Q: What does r2SCAN+rVV10 give for a full inhibitor layer of trichloro(propyl)silane (bound by Si(nPr)Cl3 + H* → SiC3H7Cl2* + HCl) on a-Si₃N₄ slab terminated by NH₂ (4.3 nm⁻²) and NH (4.3 nm⁻²) (1.16 nm² periodic slab, molecular surface concentration 2.6 nm⁻²) (remark: one patch of a glass that a learned potential made; sensitive to the site; the slab has a lower form)?
A: The mean Si-N bond length to the surface is 1.69 Å, the mean Bader charge summed over the atoms of a molecule's largest adsorbed fragment is 0.77 e and the inhibitor-induced change in the dipole moment of the cell, relative to the uninhibited surface, positive if its positive end points away from the surface is -0.37 e Å.